Simulation summary

RbCuUS3 (space group Cmcm) by r2SCAN => ΔH_f -1.51 eV atom⁻¹